DFT results

Task: estimate the hybrid DFT (HSE06) result for Zr substituting for Al (ZrAl) in amorphous O-La-Al (20 at.% La and 20 at.% Al, balance O) (remark: this method failed its lab check; a learned potential made the glass).
Answer: standard deviation over sites of the transition level above valence band (+1/0) 0.30 eV and standard deviation over sites of the transition level above valence band (0/-1) 0.15 eV